First-principles data

| formula | symmetry | case | functional | remark | result | measured |
|---|---|---|---|---|---|---|
| LaGe₂TaO₈ | I-4m2 | - | MACE-MPA-0 (machine-learned potential) | - | formation energy -2.46 eV per atom | - |
| InGaSbAs | R3m | Pb substituting for In, 1 in 7 | LDA | doubtful | density of states within about 0.4 eV of the Fermi level 0.190 states/eV per atom | - |
| Mo₃W₄(110) surface | I4/mmm | 8.9 Å thick | PET-OMAD-S (machine-learned potential) | - | surface energy 3.28 J/m² | - |
| GeSnO₄(100) surface | Cmmm | 13.1 Å thick | HSE06@PBE | - | calculated smallest direct gap 2.132 eV | - |
| beta-germanium(IV) nitride | - | - | LDA | - | formation energy -0.47 eV per atom | Ge3N4 (phase not stated): formation enthalpy = -65.27 kJ/mol (298 K) |
| PbFCl(11-20) surface | P6₃/mmc | 8.5 Å thick | r²SCAN | - | electron affinity 2.61 eV | - |
| rock-salt cadmium(II) sulfide(110) surface | Fm-3m | 13.3 Å thick | GGA-PBE | - | work function 4.95 eV | CdS (P63mc): work function = 4.7 eV |
| W₂VGe₃Si₃ | Cm | - | GGA-PBEsol | - | lattice constant a 12.55 Å; lattice constant b 3.234 Å; lattice constant c 7.985 Å | - |
| Al₃Ga₃PSb₅ | P3m1 | neutral aluminum vacancy (V_{Al}) (site 1 of 3), 36-atom supercell | GGA-PBEsol | doubtful: the moment doesn't fit the electron count, so bands are partly filled on this k-mesh | net spin moment of the cell 0.634 μB; largest spin moment on one atom 0.122 μB | - |
| FeB-type titanium monosilicide(001) surface | Pnma | 5.0 Å thick | r²SCAN | - | mean distance to the nearest neighbour 2.459 Å; distance between the film's outermost nuclei 4.306 Å; shortest distance between two atoms 2.367 Å | - |
| Ga₂In₃P₂As₃ | R3m | - | GGA-PBEsol | - | shear modulus (Hill average) 31.96 GPa; Young's modulus (Hill average) 82.11 GPa; elastic constant C11 108.6 GPa; elastic constant C12 43.15 GPa; elastic constant C13 35.58 GPa | - |
| SnMg₄Si₃N₈ | R3m | - | GGA-PBE | - | elastic Debye temperature 636.4 K | - |